{"formula": "orthorhombic Ca3CdO2S2", "sg": "Pmm2", "xc": "PBEsol", "highest zone-centre vibration of the computed cell [cm⁻¹]": 427.0}
{"formula": "orthorhombic Hf2Ag7Au", "sg": "Amm2", "xc": "PET-MAD-S 1.6 (machine-learned potential)", "highest zone-centre vibration of the computed cell [cm⁻¹]": 168.7, "energy of mixing from HfAu4 and HfAg4 in the I4/mmm structure [meV/atom]": 14.33}
{"formula": "KRb3Cu2Au2Cl4Br8", "sg": "P-4m2", "xc": "MACE-MPA-0+D3(BJ) (machine-learned potential)", "highest zone-centre vibration of the computed cell [cm⁻¹]": 365.6}
{"formula": "orthorhombic Cs2TaBr3ClI2", "sg": "Fmm2", "xc": "MACE-MPA-0 (machine-learned potential)", "highest zone-centre vibration of the computed cell [cm⁻¹]": 276.3, "energy of mixing from Cs2TaCl4I2 and Cs2TaBr4I2 in the I4/mmm structure [meV/atom]": -2.445}
{"formula": "monoclinic In4GaAs3N2", "sg": "C2/m", "xc": "PET-MAD-S 1.6 (machine-learned potential)", "highest zone-centre vibration of the computed cell [cm⁻¹]": 538.0}
{"formula": "rhombohedral CeLuGa2O6", "sg": "R32", "xc": "SevenNet-l3i5 (machine-learned potential)", "highest zone-centre vibration of the computed cell [cm⁻¹]": 674.5}
{"formula": "monoclinic Au3In3S3TeSe2", "sg": "Cm", "xc": "r2SCAN", "highest zone-centre vibration of the computed cell [cm⁻¹]": 233.1, "Poisson's ratio (Hill average)": 0.390, "longitudinal speed of sound in a polycrystal [km/s]": 2.698, "transverse speed of sound in a polycrystal [km/s]": 1.145, "elastic Debye temperature [K]": 126.8}
{"formula": "trigonal Yb6O6Se2S", "sg": "P-31m", "xc": "MACE-MPA-0 (machine-learned potential)", "remark": "doubtful: it relaxed to a cell whose proportions differ from the given one's by over 8%", "highest zone-centre vibration of the computed cell [cm⁻¹]": 429.2, "energy of mixing from Yb2O2Se and Yb2O2S in the P-3m1 structure [meV/atom]": 1.754}
{"formula": "In2CdGeSe4", "sg": "I-42m", "xc": "PBEsol", "highest zone-centre vibration of the computed cell [cm⁻¹]": 260.0}
{"formula": "monoclinic ordered KI0.5Br1.5", "sg": "C2/m", "xc": "r2SCAN", "highest zone-centre vibration of the computed cell [cm⁻¹]": 181.2}
{"formula": "Sn3SiO8", "sg": "P2/m", "xc": "r2SCAN", "highest zone-centre vibration of the computed cell [cm⁻¹]": 863.2}
{"formula": "tetragonal NaGaSe2", "sg": "I-42d", "xc": "PBEsol", "highest zone-centre vibration of the computed cell [cm⁻¹]": 260.5, "shear modulus (Hill average) [GPa]": 8.82, "Young's modulus (Hill average) [GPa]": 23.98, "Poisson's ratio (Hill average)": 0.359, "longitudinal speed of sound in a polycrystal [km/s]": 3.182, "transverse speed of sound in a polycrystal [km/s]": 1.492}